{"compound": "TaSbO5", "space_group": "P-1", "method": "r2SCAN", "energy of formation [eV/atom]": -2.28}